First-principles data

Task: estimate the TASK result for a near-interfacial germanium vacancy in a SiO2/Si0.75Ge0.25 heterostructure ((001) orientation, Si0.75Ge0.25 strained to match Si) (2.1 Å into the Si0.75Ge0.25 from interface 1, at a site bonded to 1 Ge + 3 Si) (remark: one site in one model; the defect moves or rebonds away from this site; includes a wider rearrangement of the stack; the same calculation in HSE06 missed its lab check).
Answer: transition level above valence band of Si0.75Ge0.25 (0/-2) 0.42 eV